DFT results

When β-silver telluride (element: Ag, temperature: 600, vacancies: 0) is calculated with PET-MAD corrected by r2SCAN+rVV10, by classical dynamics, the log Dtr (or upper bound) for Ag in the ideal lattice at T = 600 K is -4.78 log₁₀ of cm²/s and the Arrhenius barrier E_act for Ag diffusion in the ideal crystal, by MD with a DFT-corrected force field is 0.14 eV.

When AgTaMoS4 [Cmcm] (element: Ag, temperature: 600, vacancies: 0) is calculated with PET-MAD corrected by r2SCAN+rVV10, by classical dynamics, the log Dtr (or upper bound) for Ag in the ideal lattice at T = 600 K is -4.44 log₁₀ of cm²/s, the log₁₀ Ag-ion conductivity (or upper bound) of the defect-free crystal at 600 K from MD with a DFT-corrected potential is 0.27 S/cm and the Arrhenius barrier E_act for Ag diffusion in the ideal crystal, by MD with a DFT-corrected force field is 0.16 eV.

We ran PET-MAD corrected by r2SCAN, by classical dynamics on AgTa3Se6 [No. 36] (element: Ag, temperature: 600, vacancies: 0) and found that its log Dtr (or upper bound) for Ag in the ideal lattice at T = 600 K is -4.89 log₁₀ of cm²/s and its Arrhenius barrier E_act for Ag diffusion in the ideal crystal, by MD with a DFT-corrected force field is 0.27 eV.

When AgNb2Se4 [No. 63] (element: Ag, temperature: 600, vacancies: 0) is calculated with PET-OMat corrected by r2SCAN, by classical dynamics, the log Dtr (or upper bound) for Ag in the ideal lattice at T = 600 K is -4.60 log₁₀ of cm²/s and the Arrhenius barrier E_act for Ag diffusion in the ideal crystal, by MD with a DFT-corrected force field is 0.16 eV.

When Ag14Sb12O37 [No. 146] (element: Ag, temperature: 600, vacancies: 0) is calculated with PET-MAD corrected by r2SCAN, by classical dynamics, the log Dtr (or upper bound) for Ag in the ideal lattice at T = 600 K is -5.22 log₁₀ of cm²/s, the log₁₀ Ag-ion conductivity (or upper bound) of the defect-free crystal at 600 K from MD with a DFT-corrected potential is -0.19 S/cm and the Arrhenius barrier E_act for Ag diffusion in the ideal crystal, by MD with a DFT-corrected force field is 0.10 eV.

When Ag2Se (silver selenide) [No. 14] (element: Ag, temperature: 600, vacancies: 0) is calculated with PET-MAD corrected by r2SCAN, by classical dynamics, the log Dtr (or upper bound) for Ag in the ideal lattice at T = 600 K is -4.61 log₁₀ of cm²/s, the log₁₀ Ag-ion conductivity (or upper bound) of the defect-free crystal at 600 K from MD with a DFT-corrected potential is 0.74 S/cm and the Arrhenius barrier E_act for Ag diffusion in the ideal crystal, by MD with a DFT-corrected force field is 0.10 eV.

We ran PET-MAD corrected by r2SCAN+rVV10, by classical dynamics on AgHf3S6 [P-31m] (element: Ag, temperature: 600, vacancies: 0) and found that its log Dtr (or upper bound) for Ag in the ideal lattice at T = 600 K is -6.21 log₁₀ of cm²/s and its Arrhenius barrier E_act for Ag diffusion in the ideal crystal, by MD with a DFT-corrected force field is 0.46 eV.

We ran PET-OMat corrected by r2SCAN, by classical dynamics on Ag3V4S8 [Cm] (element: Ag, temperature: 600, vacancies: 0) and found that its log Dtr (or upper bound) for Ag in the ideal lattice at T = 600 K is -4.50 log₁₀ of cm²/s, its log₁₀ Ag-ion conductivity (or upper bound) of the defect-free crystal at 600 K from MD with a DFT-corrected potential is 0.36 S/cm and its Arrhenius barrier E_act for Ag diffusion in the ideal crystal, by MD with a DFT-corrected force field is 0.11 eV.